With B2GP-PLYP-D3(BJ)//ωB97X-D3(BJ), we obtain for the gas-phase dissociative electron attachment e⁻ + SiMe3(NEt2) → SiMe2(NEt2) + CH3⁻ (remark: not checked against measurements) a 0 K thermochemical limit for the reaction of 3.82 eV.

Calculations on the gas-phase dissociative ionization e⁻ + HfMe(NMe2) → Hf(NMe2) + CH3⁺ + 2 e⁻ with PBE0-D3(BJ)//ωB97X-D3(BJ) (remark: not checked against measurements; the spin-orbit correction may lower a closed shell slightly too much) yield a 0 K thermochemical limit for the reaction of 12.96 eV.

Calculations on the gas-phase dissociative ionization e⁻ + SnH2Me → SnH2⁺ (as loosely held pieces) + CH3 + 2 e⁻ with r2SCAN-D4//ωB97X-D3(BJ) (remark: not checked against measurements) yield a 0 K thermochemical limit for the reaction of 9.51 eV.

Calculations on gas-phase negative ion formation via e⁻ + SbCl<sub>2</sub>Br → SbCl<sub>2</sub>⁻ + Br with CCSD(T)//ωB97X-D3(BJ) (remark: not checked against measurements; a ground state's spin is unsure) yield a 0 K thermochemical limit for the reaction of 0.88 eV.

Calculations on electron-impact ion-pair formation from gas-phase GaCl<sub>2</sub>I giving GaCl<sub>2</sub>⁺ and I⁻ with CCSD(T)//ωB97X-D3(BJ) (remark: not checked against measurements) yield a 0 K thermochemical limit for the reaction of 8.09 eV.

Calculations on gas-phase negative ion formation via e⁻ + RuH<sub>4</sub> → RuH<sub>3</sub>⁻ + H with CCSD(T)//ωB97X-D3(BJ) (remark: not checked against measurements; a ground state's spin is unsure) yield a 0 K thermochemical limit for the reaction of 1.89 eV.

With ωB97M-V//ωB97X-D3(BJ), we obtain for the gas-phase dissociative ionization e⁻ + S(OH)(OEt) → S(OH) + OEt⁺ (rearranged) + 2 e⁻ (remark: not checked against measurements) a 0 K thermochemical limit for the reaction of 9.00 eV.

With CCSD(T)//ωB97X-D3(BJ), we obtain for the gas-phase dissociative electron attachment e⁻ + SiHEt3 → SiHEt2⁻ + C2H5 (remark: not checked against measurements) a 0 K thermochemical limit for the reaction of 2.63 eV.